Mo(110)-(2×1) with 0.5 ML of O in threefold hollow sites, surface Mo atom (bonded to 2 O and 10 Mo, and to Cl of the adsorbate; 1.1 Å below the adsorbate-free surface's top heavy atom) beside reacted SiH2Cl2 (split into ClH2Si (on O) and Cl (on Mo)), surface concentration Γ = 0.89 nm⁻²
functional: RPBE ΔSCF on r2SCAN+rVV10 geometries
remark: its lab check passed, but had no case like this; other products may be lower
Mo 3d5/2 binding energy (referenced to the Fermi level, calibrated to one measured line): 228.26 eV
Mo 3d5/2 core-level shift with respect to the substrate line: 0.37 eV